DFT results

## fcc Ir, substitutional Ag (Ag(Ir)), doped with 3.7% silver
HSE06 results
N(E) within ~0.4 eV of E_F: 0.750 states/eV per atom

## La2Ir4CoAs3 [P-4m2], neutral Ar interstitial, 30-atom cell
r2SCAN results
N(E) within ~0.4 eV of E_F: 0.469 states/eV per atom
degree of spin polarisation around E_F: -15.08 %
total magnetic moment per cell: 6.359 μ_B
maximum spin magnetic moment on a single atom: 2.090 μ_B

## Mg2ZrAu2Ga2 [No. 12]
LDA results
N(E) within ~0.4 eV of E_F: 0.432 states/eV per atom

## Mg6YTi [P4/mmm]
PBEsol results
remark: doubtful
N(E) within ~0.4 eV of E_F: 0.835 states/eV per atom

## Mg6GaAl [No. 123], substitutional Pb on the Al site (Pb(Al)), 1 out of 4
r2SCAN+SOC results
N(E) within ~0.4 eV of E_F: 0.379 states/eV per atom

## Ta3Nb3W4Mo2 [No. 139]
N12 results
N(E) within ~0.4 eV of E_F: 0.754 states/eV per atom
excess enthalpy over a mechanical mixture of P4/mmm Ta3W2Mo and P4/mmm Nb3W2Mo: 0.341 meV/atom

## HfCuZn [P-6m2]
HSE06 results
N(E) within ~0.4 eV of E_F: 0.614 states/eV per atom

## AuIn2 [Fm-3m], V substituting for Au, 1 in 8
HISS results
N(E) within ~0.4 eV of E_F: 0.299 states/eV per atom
degree of spin polarisation around E_F: 11.58 %
total magnetic moment per cell: 3.822 μ_B
maximum spin magnetic moment on a single atom: 3.184 μ_B

## Sc6Sn2N [Fm-3m]
HSE06 results
N(E) within ~0.4 eV of E_F: 0.852 states/eV per atom

## YCoIn5 [No. 123], neutral Co monovacancy (V(Co)), periodic cell with 28 atoms
HSEsol results
N(E) within ~0.4 eV of E_F: 0.343 states/eV per atom

## HfCoAl2 [No. 123]
PBEsol+SOC results
N(E) within ~0.4 eV of E_F: 0.673 states/eV per atom
maximum spin magnetic moment on a single atom: 0.415 μ_B
largest single-atom μ_orb (magnitude): 0.019 μ_B

## Mg6InAl [P4/mmm]
TPSS results
N(E) within ~0.4 eV of E_F: 0.427 states/eV per atom

## SrPdRuGe2 [No. 119]
SCAN results
N(E) within ~0.4 eV of E_F: 0.355 states/eV per atom

## RhSn2 [No. 140], substitutional Ag on the Rh site (Ag(Rh)), 1 out of 8
PBEsol results
N(E) within ~0.4 eV of E_F: 0.388 states/eV per atom

## CaLaPt4Sn2 [No. 187]
BEEF-vdW results
N(E) within ~0.4 eV of E_F: 0.509 states/eV per atom

## Ba6Pt2PdAu [No. 146], neutral Pd self-interstitial (Pd(i)), periodic cell with 30 atoms
r2SCAN results
N(E) within ~0.4 eV of E_F: 0.555 states/eV per atom